First-principles data

r²SCAN predicts that PuCe3O8 (Cmmm, orthorhombic) has an elongation of the equilibrium crystal shape of 1, a flatness of the crystal's equilibrium form of 1.01, a percentage area of the main crystallographic form in the equilibrium habit of 51 %, a weighted surface energy of the Wulff shape of 0.847 J m-2, a formation energy of a 5 nm nanoparticle of -3.582 eV atom⁻¹ and an ECS sphericity of 0.85.
r2SCAN+rVV10 predicts that MAX-phase GaTi2N has an elongation of the equilibrium crystal shape of 1.34, a flatness of the crystal's equilibrium form of 1, a percentage area of the main crystallographic form in the equilibrium habit of 43 %, a weighted surface energy of the Wulff shape of 2.28 J m-2, a formation energy of a 5 nm nanoparticle of -1.138 eV atom⁻¹ and an ECS sphericity of 0.94.
r²SCAN gives Y2W2O7 (R3m) an elongation of the equilibrium crystal shape of 1 and a flatness of the crystal's equilibrium form of 1.25.
r²SCAN predicts that TiSb2 (I4/mcm) has an elongation of the equilibrium crystal shape of 1, a flatness of the crystal's equilibrium form of 1.15, a percentage area of the main crystallographic form in the equilibrium habit of 35 %, a weighted surface energy of the Wulff shape of 0.90 J m-2, a formation energy of a 5 nm nanoparticle of -0.266 eV atom⁻¹ and an ECS sphericity of 0.97.
r2SCAN+rVV10 predicts that ScGeSi (Cmcm, orthorhombic) (remark: with most of the surface rearranged) has an elongation of the equilibrium crystal shape of 1.04, a flatness of the crystal's equilibrium form of 1.02, a percentage area of the main crystallographic form in the equilibrium habit of 38 %, a weighted surface energy of the Wulff shape of 1.30 J m-2, a formation energy of a 5 nm nanoparticle of -0.396 eV atom⁻¹ and an ECS sphericity of 0.95.
r2SCAN+rVV10 gives Zn2La5O2 (Ima2, orthorhombic) an elongation of the equilibrium crystal shape of 1, a flatness of the crystal's equilibrium form of 1.039, a percentage area of the main crystallographic form in the equilibrium habit of 15 %, a weighted surface energy of the Wulff shape of 1.00 J m-2, a formation energy of a 5 nm nanoparticle of -1.266 eV atom⁻¹ and an ECS sphericity of 0.97.
r2SCAN+rVV10 gives Ac4AsTe3 (Cmmm, orthorhombic) an elongation of the equilibrium crystal shape of 1.02, a flatness of the crystal's equilibrium form of 1, a percentage area of the main crystallographic form in the equilibrium habit of 64 %, a weighted surface energy of the Wulff shape of 0.647 J m-2 and a formation energy of a 5 nm nanoparticle of -1.595 eV atom⁻¹.
r²SCAN gives Mo6Co7 (R-3m) an elongation of the equilibrium crystal shape of 1.02, a flatness of the crystal's equilibrium form of 1, a percentage area of the main crystallographic form in the equilibrium habit of 22 %, a weighted surface energy of the Wulff shape of 2.92 J m-2, a formation energy of a 5 nm nanoparticle of 0.371 eV atom⁻¹ and an ECS sphericity of 0.98.
r²SCAN predicts that Y5S6 (C2/m, monoclinic) has an elongation of the equilibrium crystal shape of 1, a flatness of the crystal's equilibrium form of 1, a percentage area of the main crystallographic form in the equilibrium habit of 66 %, a weighted surface energy of the Wulff shape of 0.644 J m-2, a formation energy of a 5 nm nanoparticle of -2.232 eV atom⁻¹ and an ECS sphericity of 0.81.
r2SCAN+rVV10 gives CeScSi (I4/mmm) an elongation of the equilibrium crystal shape of 1, a flatness of the crystal's equilibrium form of 1.2, a percentage area of the main crystallographic form in the equilibrium habit of 32 %, a weighted surface energy of the Wulff shape of 1.26 J m-2, a formation energy of a 5 nm nanoparticle of -0.393 eV atom⁻¹ and an ECS sphericity of 0.94.
r2SCAN+rVV10 gives SnHgCu2Se3S (Cm, monoclinic) an elongation of the equilibrium crystal shape of 1, a flatness of the crystal's equilibrium form of 1.174, a weighted surface energy of the Wulff shape of 0.51 J m-2, a formation energy of a 5 nm nanoparticle of -0.240 eV atom⁻¹ and an ECS sphericity of 0.94.
r2SCAN+rVV10 predicts that SnGa3Ba (I4mm, tetragonal) has an elongation of the equilibrium crystal shape of 1.01, a flatness of the crystal's equilibrium form of 1, a percentage area of the main crystallographic form in the equilibrium habit of 35 %, a weighted surface energy of the Wulff shape of 0.76 J m-2, a formation energy of a 5 nm nanoparticle of -0.344 eV atom⁻¹ and an ECS sphericity of 0.94.
r²SCAN gives Al2Ni3Ti (P-3m1, trigonal) an elongation of the equilibrium crystal shape of 1, a flatness of the crystal's equilibrium form of 1.02, a weighted surface energy of the Wulff shape of 1.89 J m-2 and a formation energy of a 5 nm nanoparticle of -0.447 eV atom⁻¹.
r²SCAN predicts that Ag3Ni3TeO8 (C2/m) has an elongation of the equilibrium crystal shape of 1.15, a flatness of the crystal's equilibrium form of 1.04, a percentage area of the main crystallographic form in the equilibrium habit of 33 %, a weighted surface energy of the Wulff shape of 0.89 J m-2, a formation energy of a 5 nm nanoparticle of -0.765 eV atom⁻¹ and an ECS sphericity of 0.92.
r²SCAN predicts that Ta2Ti4C5 (C2/m, monoclinic) has an elongation of the equilibrium crystal shape of 1.01, a flatness of the crystal's equilibrium form of 1, a percentage area of the main crystallographic form in the equilibrium habit of 65 %, a weighted surface energy of the Wulff shape of 2.151 J m-2, a formation energy of a 5 nm nanoparticle of -0.735 eV atom⁻¹ and an ECS sphericity of 0.82.
r²SCAN predicts that BaSiTeO6 (P312, trigonal) has an elongation of the equilibrium crystal shape of 1, a flatness of the crystal's equilibrium form of 1.16, a weighted surface energy of the Wulff shape of 0.89 J m-2 and a formation energy of a 5 nm nanoparticle of -2.186 eV atom⁻¹.